Simulation summary

Within PBEsol, Ag2S in Cmcm (-1% biaxial strain in the (001) plane) (remark: without LO-TO splitting) is found to have a highest phonon wavenumber at q = 0 (without LO–TO splitting) of 295 cm^-1.